NiSi2P3 (#44) (uniaxially strained by +1% along [100]) was studied in MACE-MPA-0 (machine-learned potential), where its lowest zone-center optical phonon frequency (negative if imaginary) equals 99.01 1/cm. Within r²SCAN, In2CuAg (#6) is found to have a lowest zone-center optical phonon frequency (negative if imaginary) of 48.39 1/cm.